| Compound | System | Theory | Remark | Result |
|---|---|---|---|---|
| N_O with added H near the a-Al2O3/a-In3GaZn2O8 interface | distance from interface 1 into the amorphous In3GaZn2O8: 2.4 Å | HSE06 | one site in one model; not checked against measurements | binding energy with respect to atomic H (positive = exothermic binding), q = 0 → 0 4.77 eV; energy gain on capture of a free H atom (positive if bound), Fermi level at the a-In3GaZn2O8 conduction band minimum 4.65 eV |
| regular Ge-Ge bond with added H near the interface of nitrided GeO2 on Ge(001) | located in Ge, interface 2 at a distance of 1.1 Å | HISS | one site in one model; the passivant doesn't stay bonded at the defect; the defect moves or rebonds away from this site; not checked against measurements | binding energy with respect to atomic H (positive = exothermic binding), q = 0 → 0 1.93 eV |
| S on Si's site with added H near the interface of pseudomorphic Si0.75Ge0.25 on Si(001) | located in Si, interface 1 at a distance of 3.4 Å | HSE06 | one site in one model; not checked against measurements | binding energy with respect to atomic H (positive = exothermic binding), q = +1 → +1 2.54 eV; binding energy with respect to atomic H (positive = exothermic binding), q = 0 → 0 2.43 eV; energy gain upon attaching an isolated hydrogen atom with the electron chemical potential at the VBM of Si0.75Ge0.25 2.31 eV; binding energy relative to an isolated H atom with the Fermi level at midgap of Si0.75Ge0.25 (positive = bound) 2.54 eV; energy cost of removing the bound H as a free atom with EF at the conduction band edge of Si0.75Ge0.25 2.43 eV |
| O DB (two Al backbonds) + H near the a-Al2O3/ML-WSe2 interface | distance from interface 1 into the amorphous Al2O3: 1.5 Å | HISS | one site in one model; includes a wider rearrangement of the stack; a lower structure may be missing; not checked against measurements | binding energy with respect to atomic H (positive = exothermic binding), q = 0 → 0 5.39 eV |
| C_O with added H near the a-HfO2/a-InGaZnO4 interface | distance from interface 2 into the amorphous InGaZnO4: 1.0 Å | HISS | one site in one model; includes a wider rearrangement of the stack; the passivant doesn't stay bonded at the defect; an unsure charge correction; not checked against measurements | binding energy with respect to atomic H (positive = exothermic binding), q = +6 → +6 0.80 eV; binding energy with respect to atomic H (positive = exothermic binding), q = +5 → +5 3.57 eV; energy released on binding a free H atom, with the Fermi level at the valence-band maximum of amorphous InGaZnO4 5.34 eV; binding energy of H relative to a free H atom (positive if bound), Fermi level at midgap of amorphous InGaZnO4 3.56 eV |
| C_O with added H near the a-SiO2/a-InGaZnO4 interface | distance from interface 2 into the amorphous InGaZnO4: 2.5 Å | r2SCAN | one site in one model; includes a wider rearrangement of the stack; an unsure charge correction; not checked against measurements | binding energy with respect to atomic H (positive = exothermic binding), q = +4 → +4 1.66 eV; binding energy with respect to atomic H (positive = exothermic binding), q = +2 → +2 2.49 eV |
| O-deficient site (V_O) with added H close to the a-Hf0.5Zr0.5O2/a-SiO2 interface | distance from interface 1 into the amorphous Hf0.5Zr0.5O2: 0.3 Å | HISS | one site in one model; not checked against measurements | binding energy with respect to atomic H (positive = exothermic binding), q = +1 → +1 4.14 eV; binding energy with respect to atomic H (positive = exothermic binding), q = 0 → 0 2.01 eV |
| C on Si's site with added H near the interface of Si3N4 on Si(001) | 3.8 Å into the Si from interface 1 | r2SCAN | one site in one model; not checked against measurements | binding energy with respect to atomic H (positive = exothermic binding), q = 0 → 0 2.19 eV; energy gained on binding a free hydrogen atom when the Fermi level lies at the valence band maximum of silicon 3.12 eV; H binding energy with respect to the isolated atom, Fermi energy at the centre of the Si band gap (positive if binding is favourable) 2.74 eV; binding energy Eb with respect to a free H atom (EF at the Si CBM, Eb > 0 if bound) 2.36 eV |
| an O vacancy with added H near the interface of amorphous Al2O3 on amorphous SiO2 | 0.5 Å into the amorphous SiO2 from interface 1 | HSE06 | one site in one model; the defect moves or rebonds away from this site; includes a wider rearrangement of the stack; not checked against measurements | binding energy with respect to atomic H (positive = exothermic binding), q = 0 → 0 1.33 eV; binding energy with respect to atomic H (positive = exothermic binding), q = -1 → -1 4.07 eV; energy gain on capture of a free H atom (positive if bound), Fermi level at the a-Al2O3 conduction band minimum 2.81 eV |
| an N dangling bond (backed by two Si) with added H near the interface of Si3N4 on the polar faces of Al0.25Ga0.75N | 3.4 Å into the amorphous Si3N4 from interface 2, the N face, (000-1), of Al0.25Ga0.75N against Si3N4 | HISS | one site in one model; the defect moves or rebonds away from this site; its rebonding leaves an atom further out short of a bond; a lower structure may be missing; a form with H as a separate proton is probably lower; not checked against measurements | energy gain upon attaching an isolated hydrogen atom with the electron chemical potential at the VBM of Al0.25Ga0.75N 2.66 eV |
| SiO2 on Si0.75Ge0.25(001) strained to Si | Si dangling bond (backed by two Si and one Ge, a model of the Pb1 centre) with added H near the interface, 1.0 Å into the Si0.75Ge0.25 from interface 1 | HISS | one site in one model; a lower structure may be missing; the same calculation in HSE06 missed its lab check | binding energy with respect to atomic H (positive = exothermic binding), q = 0 → 0 3.39 eV; energy gain upon attaching an isolated hydrogen atom with the electron chemical potential at the VBM of Si0.75Ge0.25 3.39 eV; binding energy relative to an isolated H atom with the Fermi level at midgap of Si0.75Ge0.25 (positive = bound) 3.39 eV; energy cost of removing the bound H as a free atom with EF at the conduction band edge of Si0.75Ge0.25 3.33 eV |
| Si vacancy with added H near the interface of HfO2/SiO2 on Si(001) | d = 3.0 Å into Si, interface 1: upper Si(001)/SiO2 | HSE06 | one site in one model; not checked against measurements | binding energy with respect to atomic H (positive = exothermic binding), q = -2 → -2 2.69 eV; binding energy Eb with respect to a free H atom (EF at the Si CBM, Eb > 0 if bound) 2.95 eV |
| O vacancy–H complex in the interface region of Al2O3 on the As-terminated (001) surface of In0.5Ga0.5As | a-Al2O3, 2.8 Å from interface 1 = upper As-terminated In0.5Ga0.5As(001) surface in contact with Al2O3 | r2SCAN | one site in one model; not checked against measurements | binding energy with respect to atomic H (positive = exothermic binding), q = 0 → 0 1.80 eV; energy gain upon attaching an isolated hydrogen atom with the electron chemical potential at the VBM of In0.5Ga0.5As 2.77 eV; binding energy relative to an isolated H atom with the Fermi level at midgap of In0.5Ga0.5As (positive = bound) 2.68 eV; energy cost of removing the bound H as a free atom with EF at the conduction band edge of In0.5Ga0.5As 2.58 eV |
| N on O's site with added H near the interface of amorphous Al2O3 on amorphous InGaZn4O7 | 2.2 Å into the amorphous InGaZn4O7 from interface 1 | HISS | one site in one model; includes a wider rearrangement of the stack; the passivant doesn't stay bonded at the defect; its depth differs with its charge; not checked against measurements | binding energy with respect to atomic H (positive = exothermic binding), q = +5 → +5 4.02 eV; binding energy with respect to atomic H (positive = exothermic binding), q = +2 → +2 3.25 eV; binding energy of H relative to a free H atom (positive if bound), Fermi level at midgap of amorphous InGaZn4O7 3.78 eV |
| N vacancy plus H close to the interface between Si3N4 and a polar face of GaN | in the GaN, 1.4 Å away from interface 1 with Si3N4, gallium face (0001) | HISS | one site in one model; the defect moves or rebonds away from this site; the passivant doesn't stay bonded at the defect; its depth differs with its charge; not checked against measurements | binding energy with respect to atomic H (positive = exothermic binding), q = -1 → -1 2.15 eV; energy cost of removing the bound H as a free atom with EF at the conduction band edge of GaN 2.27 eV |
| P_Si–H complex near the Si(001)/SiO2 interface | located in Si, interface 1 at a distance of 7.8 Å | HISS | one site in one model; the passivant doesn't stay bonded at the defect; not checked against measurements | energy gained on binding a free hydrogen atom when the Fermi level lies at the valence band maximum of silicon 1.15 eV; H binding energy with respect to the isolated atom, Fermi energy at the centre of the Si band gap (positive if binding is favourable) 0.90 eV; binding energy Eb with respect to a free H atom (EF at the Si CBM, Eb > 0 if bound) 1.60 eV |